According to HISS, a vacancy of Ge in alpha-quartz GeO2 (P3121) (net spin 1 μB at charge -3 and 0 μB at charge -4) (remark: one charge is never the lowest (negative U); an unsure charge correction; one vibration describes it poorly; from an extrapolated curve; such barriers missed their lab check, and real ones can be far lower) has a classical capture barrier from the configuration-coordinate curves (hole capture at charge -4) of 1.83 eV.
According to PBEsol on rescaled r2SCAN geometries, one hydrogen atom introduced into the amorphous Ru70Ta30 structure (zero-point energy omitted, average of the model structures) (remark: the same calculation in r2SCAN missed its lab check on diffusion barriers; for H in metallic glasses such barriers are mostly above the measured ones; a learned potential made the glass) has an activation energy of permeation (per atom, from H2 gas) of 0.17 eV and an activation energy of diffusion of 0.57 eV.
According to r2SCAN on r2SCAN+rVV10 geometries, a surface Ge atom (bonded to 3 Ge, and to O of the adsorbate; 0.1 Å below the adsorbate-free surface's top heavy atom) beside reacted O3 (turned into HO3 (with H from the slab, on Ge)) on (2×1)-reconstructed Ge(100) surface with each dimer atom capped by one H (areal coverage of 0.78 per square nanometer) (remark: other products may be lower) has a Bader charge of Ge (ground state) of 0.56 e and a Bader charge of Ge (with the core hole, counting its charge) of 0.32 e.
At the HSE06 ΔSCF on r2SCAN+rVV10 geometries level, a surface O atom (bonded to 5 La; 3.3 Å below the adsorbate-free surface's top heavy atom) beside reacted HCOOH (split into CHO2 (on La) and H (on O)) on hydroxylated hexagonal La2O3(0001) (10.0 OH/nm²) (areal coverage of 0.83 per square nanometer) (remark: its lab check passed, but had no case like this; one of several forms of this termination; the surface is metastable, as it has a lower form; the substrate's O line converged slowly; other products may be lower; a little less sure, as it converged slowly) shows a core-level O 1s binding-energy shift (relative to the substrate's own line) of -0.29 eV.
According to r2SCAN, HfN (Fm-3m) (in shear on (111) along [11-2], other stresses relaxed) has a lowest phonon frequency (over a small supercell's wavevectors without the translations, negative if imaginary, at 21% shear strain) of 1.51 THz and a lowest phonon frequency (over a small supercell's wavevectors without the translations, negative if imaginary, at 24.5% shear strain) of 0.29 THz.
At the PBEsol level, a 2-atom titanium nucleus on the surface of monolayer MoS2 (best structure from the search, no reaction with the substrate) (remark: the same calculation in r2SCAN+rVV10 missed its lab check; the intact adatom is only metastable; rests on an intact structure that is metastable against reacting with the surface) shows a binding energy per atom against isolated adatoms (positive if bound) of 0.59 eV and an energy to detach one atom as an isolated adatom of 1.19 eV.
At the r2SCAN+rVV10 level, the W/o-ZrO2/W stack in short circuit ((001)-oriented Pca2_1 film, (110)-oriented metal) (8 cation planes thick, bcc W strained to fit the film, abrupt single-domain model, polarization counted from cubic fluorite, with 1/2 N added for each outermost cation at its top interface, polarized away from the top interface, planes counted from the interface that the polarization points away from) (remark: not checked against measurements) shows a mean cation Bader charge in cation plane 1 of 2.55 e, a mean cation Bader charge in cation plane 2 of 2.68 e, a mean cation Bader charge in cation plane 3 of 2.68 e, a mean cation Bader charge in cation plane 4 of 2.68 e, a mean cation Bader charge in cation plane 5 of 2.68 e and a mean cation Bader charge in cation plane 6 of 2.68 e.
At the r2SCAN on r2SCAN+rVV10 geometries level, a C atom (bonded to 3 H and N; one of 10 alike) of intact adsorbed Ta(NMe2)5 on dried amorphous SiO2 surface with strained, exposed Si and a free OH density of 1.4 nm⁻² (areal coverage of 0.69 per square nanometer) (remark: one small patch, and a learned potential made the glass; the surface is metastable, as it has a lower form; at best metastable, as a reacted form is lower) shows a Bader charge of C (ground state) of 0.30 e, a Bader charge of C (with the core hole, counting its charge) of -0.79 e, an adsorbate's gain of Bader electrons with the core hole (which overstates the charge transfer) of 0.09 and a range of the initial-state C 1s shifts over the like atoms (highest less lowest) of 0.69 eV.